Calculated properties

Within r²SCAN + transition-state theory, oxygen vacancy (V_O) in amorphous InGaZnO₄ quenched at 3 K/ps (168-atom sample no. 6) (remark: a learned potential made the glass; not checked against measurements) is found to have a defect diffusivity at 100 °C in charge state +2, as log10(D in cm²/s) of -19.4, a defect diffusivity at 200 °C in charge state +2, as log10(D in cm²/s) of -15.6, a defect diffusivity at 300 °C in charge state +2, as log10(D in cm²/s) of -13.1 and a defect diffusivity at 400 °C in charge state +2, as log10(D in cm²/s) of -11.4.